r²SCAN+rVV10 predicts that FeOCl-type ZrNBr has a crystal density of 4.77 g/cm3, an energy above the convex hull of competing phases of 43 meV/atom and a cohesive energy of 5.99 eV/atom.
r²SCAN+rVV10 predicts that RbCrSe [P4/nmm, No. 129] has a computed energy gap of 0.0 eV.
PBEsol predicts that NbCoP₂ [P6̄m2, No. 187] has a cell volume per atom of 14 Å³/atom.
r²SCAN predicts that Cs₂TiOF₄ [P4mm, No. 99] has a formation energy of -3.4 eV/atom.